r2SCAN+rVV10 predicts that ZrSi2 (010)/rhombohedral GeTe (11-20) (remark: this method failed a lab check: work of separation) has a work of separation of 2.22 J/m².
r2SCAN+rVV10 predicts that ErMg (100)/Mg (0001) has a work of separation of 1.66 J/m², a shortest distance across of 3.11 Å and a contact potential of -0.790 eV.
r2SCAN+rVV10 gives Pt2Si (101)/Ru (0001) a work of separation of 3.45 J/m², a shortest distance across of 2.55 Å and a contact potential of 0.0497 eV.
r2SCAN+rVV10 predicts that MgCu2 (110)/Ba2ZnBi2 (010) has a shortest distance across of 2.78 Å and an interface dipole of 1.52 eV.
r2SCAN+rVV10 gives monolayer InSe on VS2 a unrelaxed work of separation of 0.258 J/m², a spacing of 3.32 Å, a work function of the contact of 5.68 eV and a change of vacuum level on adding the sheet of -0.258 eV.
r2SCAN+rVV10 gives Nb3Sn (100)/BeO (10-10) a shortest distance across of 2.08 Å and an interface dipole of 0.493 eV.
r2SCAN+rVV10 with HSE06 band edges gives a CaCd2As2 (0001)/WSe2 (0001) stack a valence offset (film less substrate) of 1.07 eV and a conduction offset (film less substrate) of 0.557 eV.
r2SCAN+rVV10 with HSE06 band edges gives a BaO (100)/Ta2O5 (110) stack a valence offset (film less substrate) of 0.991 eV and a conduction offset (film less substrate) of -0.469 eV.
r2SCAN+rVV10 with HSE06 band edges gives TiAl(101) on YAlO3(100) (orthorhombic perovskite structure) an electron barrier of 2.67 eV.
r2SCAN+rVV10 with HSE06 band edges predicts that CaF2 (111) (fluorite type) covered by Pt (001) has an electron barrier of 4.79 eV.
r2SCAN+rVV10 with HSE06 band edges gives a MoTeSe/MoSTe heterobilayer an electron barrier from the lower sheet into the upper of -0.825 eV.
r2SCAN+rVV10 with HSE06 band edges gives a RbTbS2 (10-14)/MoSe2 (0001) stack (remark: 4f levels left out) a valence offset (film less substrate) of 0.0244 eV and a conduction offset (film less substrate) of 1.75 eV.
r2SCAN+rVV10 predicts that Al2O3 (11−20) (corundum structure) covered by Bi (0001) (remark: this method failed a lab check: a work of adhesion's change between two substrates) has a work of separation of 0.340 J/m², a work of adhesion (at most twice the metal's surface energy) of 0.344 J/m² and a contact angle of 83.9 degrees.
r2SCAN+rVV10 with HSE06 band edges predicts that an Y2SiO5 (10-1)/SrBr2 (100) stack has a valence offset (film less substrate) of -0.813 eV and a conduction offset (film less substrate) of 0.239 eV.
r2SCAN with HSE06 band edges predicts that Sm on InGaP2 (110) (remark: this method failed a lab check: a barrier's change between two contacts on one III–V crystal; this method failed a lab check: a barrier's change between two nitrides or other such compounds on Si or Ge; 4f levels left out) has an electron barrier of 0.755 eV and a hole barrier of 0.978 eV.
r²SCAN predicts that Zr on Si (100) has an interface energy of -3.03 J/m².
r2SCAN with HSE06 band edges gives the Ru3Ir–a-HfO2 interface (remark: a learned potential made the glass; doubtful) a hole barrier of 3.41 eV.
r2SCAN+rVV10 gives WTe2 (001)/BiInO3 (010) (remark: this method failed a lab check: work of separation) a work of separation of 0.424 J/m².
r2SCAN+rVV10 with HSE06 band edges predicts that monolayer GeSe on 1T-TaS2 (remark: this method failed a lab check: a barrier's change between two contacts, against spectra) has an electron barrier of 1.74 eV and a hole barrier of 0.127 eV.
r²SCAN predicts that the barium gallium germanide Ba2Ga3Ge (P-6m2, #187) has a volume of 28.3 Å³/atom.
r2SCAN+rVV10 predicts that P-6m2 WC(10-10) on P-4m2 AlGaAs2(001) [zincblende (100)] has a shortest distance across of 1.97 Å and an interface dipole of 1.34 eV.
r2SCAN+rVV10 with HSE06 band edges gives Fm-3m Mg2Sn(111) on Fm-3m Rb2PtCl6(111), fit 2 a valence offset (film less substrate) of 2.09 eV and a conduction offset (film less substrate) of -0.882 eV.
r²SCAN gives the Ta3Si–a-Al2O3 interface (remark: a learned potential made the glass; this method failed a lab check: effective work function on HfO₂) an effective work function of 3.91 eV.
r²SCAN gives Zr3GeO8 (I-42m, #121) a density of 5.97 g/cm³, an energy above competing phases of 2 meV/atom and a cohesive energy of 6.91 eV/atom.
r2SCAN+rVV10 with HSE06 band edges gives an ilmenite-type CaSnO3 (01-12)/InAs (110) stack a valence offset (film less substrate) of -2.80 eV and a conduction offset (film less substrate) of 1.71 eV.
HSE06 with spin–orbit coupling predicts that a Ge/Si1−xGex (x = 0.8125) heterostructure on a (001) Si substrate has an electron barrier from the first layer into the second of -0.0937 eV, a hole barrier from the first layer into the second of 0.209 eV, a calculated first layer's gap of 0.455 eV and a calculated second layer's gap of 0.571 eV.
r2SCAN+rVV10 with HSE06 band edges predicts that a CdZnTe2 (100) [zincblende (110)]/MgSc2S4 (110) stack has a valence offset (film less substrate) of 1.96 eV and a conduction offset (film less substrate) of 0.881 eV.
r2SCAN+rVV10 with HSE06 band edges gives a film of NiSi2 (110) on Ba2HfS4 (001) (remark: this method failed a lab check: a barrier's change between two metals on one substrate) an electron barrier of -0.189 eV and a hole barrier of 1.81 eV.
r2SCAN+rVV10 with HSE06 band edges predicts that a MoTeSe/MgAl2Se4 heterobilayer has an electron barrier from the lower sheet into the upper of -0.865 eV.
r2SCAN+rVV10 with HSE06 band edges predicts that a GeS (100)/PbS (100) stack, fit 4 has a valence offset (film less substrate) of -0.343 eV and a conduction offset (film less substrate) of 0.902 eV.
r2SCAN+rVV10 gives P4mm BaTiO3(100) on Pnma PbBi2S4(001) a work of separation of 0.958 J/m², a shortest distance across of 2.51 Å and an interface dipole of -0.229 eV.
r2SCAN+rVV10 gives Cu2ZnSiTe4 (001)/CuGaO2 (01-12) a work of separation of 0.638 J/m², a shortest distance across of 2.07 Å and an interface dipole of 0.197 eV.